First-principles data

formula  space group  case  method  remark  result
α-In$_2$Se$_3$-type GaInSeTe$_2$ monolayer, atomic planes Te/Ga/Se/In/Te from bottom to top  -  polar form = fourfold metal below, reversed form = fourfold metal above, evaluated at the polar form's lattice  r²SCAN+rVV10  not checked against measurements; the gap closes away from the polar form, so it's sensitive to the k-mesh; the reversed form is unstable  total energy minus that of the polar structure 550.70 meV per 5-atom cell
amorphous 1:4:1 indium-gallium-zinc oxide  -  Ga atom (bonded to 4 O; 3.87 Å from the defect) at an O vacancy holding two H (charge +2; as one H on metal and a hydroxyl; the missing O was bonded to 2 Ga and 1 Zn; nearest metals Ga at 1.9 Å, Ga at 2.2 Å, Zn at 2.6 Å, Ga at 3.0 Å and Ga at 3.6 Å)  r2SCAN  such values missed their lab check; a learned potential made the glass  ⁷¹Ga quadrupole coupling constant (C_Q) -18.8 MHz; electric field gradient asymmetry parameter 0.84
reaction Rh(Me-amd)(CO)2* → Rh(Me-amd)(CO)* + CO* on Rh(111) precovered with 10.2 H per nm²  -  1.57 nm² cell, Me-amd: N,N'-dimethylacetamidinate  harmonic transition-state theory on r²SCAN+rVV10//rev-vdW-DF2  the same calculation in rev-vdW-DF2 missed its lab check on clean surfaces' barriers; the slab's lower magnetic state isn't used; may be too fast, as any rise to the separated fragments isn't counted  common logarithm of the reaction probability per surface collision from the gas phase at 300 °C, layer blocking not included 0.0
Si(111), with one OH on each top Si atom  -  ordered monolayer of the aminosilane C12H29NSi (O-H* + R-SiMe2(NMe2) → O-SiMe2R* + HNMe2, R = octyl), grafting density 2.61 molecules/nm², 1 per simulation cell  r²SCAN+rVV10 on rev-vdW-DF2 geometries  this kind of calculation missed its lab check; such changes were mostly too negative  vacuum level shift ΔE$_{vac}$ on coating, excluding band bending -0.17 eV
acac elimination, SiCl$_3$OC(CH$_3$)(CHC(CH$_3$)(O))* → acac* + SiCl$_3$*, on Sc/Si-terminated ScSi(010) (c < a < b axis convention)  -  acac: acetylacetonate  optB88-vdW//rev-vdW-DF2  the same calculation in rev-vdW-DF2 missed its lab check; the path may rise further; it probably has a faster way to split; only an estimate, as no saddle converged  energy of the activated complex relative to the reactant in the gas phase -3.56 eV
niobium nitride (NbN)  No. 187  In solute, element-rich limits at μ$_i$ = μ$_i$(pure element) or where a vacancy formation energy reaches zero, other compounds neglected  PBEsol on r²SCAN geometries  the same calculation in r2SCAN missed its lab check  Nb-rich equilibrium activation enthalpy of diffusion via V_Nb, with its most stable site as the zero of energy 6.36 eV; equilibrium activation energy Q for diffusion via N vacancies in the Nb-rich limit, measured from its lowest-energy site 8.93 eV; equilibrium activation energy Q for diffusion via Nb vacancies in the N-rich limit, measured from its lowest-energy site 3.70 eV; N-rich equilibrium activation enthalpy of diffusion via V_N, with its most stable site as the zero of energy 16.92 eV
anatase (TiO$_2$)  -  Mg incorporated on the Ti sublattice, spin-polarized, total moment 2 μB at charge state +2 and 1 μB at charge state +1  HISS  the same atoms are lower as another defect; from an extrapolated curve; such values missed their lab check  E(q = +2, R$_{eq}$ of q = +1) − E(q = +2, R$_{eq}$ of q = +2) 1.50 eV; Huang–Rhys factor S for relaxation in charge state +2 from the geometry of charge state +1 31
zinc selenide (ZnSe)  -  Ge incorporated on the Zn sublattice, charge +2, atom: Se with 1 Ge at 2.41 Å and 3 Zn at 2.57 Å, 2.4 Å from the defect  r²SCAN ΔSCF  such values missed their lab check, which had only other elements  ΔE$_B$(Se 3d) relative to the perfect crystal 1.33 eV; initial-state component of the selenium 3d XPS chemical shift, referenced to the defect-free host 1.51 eV; final-state contribution to the Se 3d core-level shift relative to the perfect crystal -0.18 eV
Si occupying one C site near the interface between (0001)-oriented 4H-SiC and its Al$_2$O$_3$ overlayer  -  0.5 Å into the 4H-SiC from interface 2, the C face, (000-1), of 4H-SiC against Al2O3, at a site bonded to 1 O + 3 Si, Fermi level at the VBM of 4H-SiC, against Si and graphite  HSE06  one site in one model; involves a charge that breaks a bond of the interface's own; not converged with the cell's size; not checked against measurements  formation energy of the -1 charge state 2.83 eV
Ga dangling bond (backed by three N) with the Ga replaced by Mg, near the interface of SiO$_2$ on the polar faces of GaN  -  0.7 Å into the GaN from its (0001) gallium-face interface with SiO$_2$ (interface 1)  HISS  one site in one model; a hybrid's energy for a metal is a doubtful reference; not checked against measurements  passivation reaction energy (negative if exothermic) exchanging atoms with hcp Mg and α-Ga (Fermi level at mid-gap of GaN) -1.03 eV
H in a subsurface interstitial site of TiN(100)  -  areal hydrogen concentration 1.4 nm⁻², lowest-energy configuration with the atom 2.15–4.3 Å below the surface  RPBE on rescaled rev-vdW-DF2 geometries  the same calculation in rev-vdW-DF2 missed its lab check on pure metals  ΔE$_{abs}$ for ½ H$_2$(g) → H(abs) (exothermic negative) 2.45 eV
gallium nitride (GaN)  -  H at an interstitial site complexed with Mn incorporated on the Ga sublattice, global-minimum configuration found for each charge state  HSE06  not checked against measurements  change in charged-state formation energy at E$_F$ = VBM, q = +1, hydrostatic ΔV/V = -1.5% 137 meV; change in charged-state formation energy at E$_F$ = VBM, q = +1, hydrostatic ΔV/V = +1.5% -135 meV; change in defect formation energy at -2% biaxial strain in the (001) plane for charge state +1, with the Fermi level at the VBM 261 meV; change in defect formation energy at +2% biaxial strain in the (001) plane for charge state +1, with the Fermi level at the VBM -109 meV; formation energy at -1% strain under [100] uniaxial stress relative to the unstrained crystal, charge state +1, energetically most favourable orientation, Fermi level at the valence band maximum 50 meV; formation energy at +1% strain under [100] uniaxial stress relative to the unstrained crystal, charge state +1, energetically most favourable orientation, Fermi level at the valence band maximum -54 meV
Ir(111) (clean)  -  band of the rock of CH3 bonded to N (the highest in wavenumber of 3 such; one mode per cell) at the reacting site before the step NMe2* + H* → HNMe2 (earlier: HNMe2 dissociates at a bond to H), slab model with a cell area of 1.0 nm²  rev-vdW-DF2  not checked against measurements  surface-normal component of the infrared intensity per cell 1.2 km/mol
bare, unpassivated ($\bar{1}$11) surface of the monoclinic polymorph of HfO$_2$  -  Br atom (bonded to 2 Hf of the surface) of reacted Br2 (split into Br (on Hf) and Br (on O)), adsorption density 0.76 nm⁻²  PBEsol ΔSCF on r²SCAN+rVV10 geometries  its lab check passed, but had no case like this; other products may be lower  Br 3d5/2 BE (vs. E$_{vac}$ of the adsorbate-free surface, one-point calibration to experiment) 73.77 eV
CH$_3$CH$_2$OH* → CH$_2$CH$_2$OH* + H* on Mo(110), 1.1 C6H5CH3 per nm² precoverage  -  periodic surface cell of 1.75 square nanometres  r²SCAN+rVV10//rev-vdW-DF2  the same calculation in rev-vdW-DF2 missed its lab check on clean surfaces' barriers; the clean surface's cell may differ in width  difference in gas-referenced transition-state energy between the covered and clean surfaces (covered − clean) 0.23 eV
CuAu-I ordered In$_{0.5}$Ga$_{0.5}$As  No. 115  Zn incorporated on the Ga sublattice complexed with S incorporated on the As sublattice, In and Ga in alternate (001) planes (the real alloy is mostly random), charge 0, atom: S with 1 Ga at 2.45 Å, 1 Zn at 2.58 Å and 2 In at 2.62 Å, part of the defect  r²SCAN ΔSCF  such values missed their lab check, which had only other elements; one k-point can split like atoms by about 0.3 eV  ΔE$_B$(S 2p) relative to S_As (q = +1) -0.36 eV; S 2p initial-state CLS vs. S_As (q = +1) -0.42 eV; final-state component of the S 2p CLS (vs. S_As with q = +1) 0.06 eV